Calculated properties

Calculations on Ni on Sn's site in rutile SnO2 (P42/mnm) (charge -2, spin 1, about D2h symmetry, nucleus: Ni with 6 O at 2.08 to 2.09 Å, part of the defect and with the most spin) with r²SCAN on HSE06 geometries (remark: transition-metal guests' couplings missed their lab check; the orbital term is left out, and may be large) yield a dipolar hyperfine parameter T for ⁶¹Ni (A∥ = A_iso + 2T) of -2.91 MHz.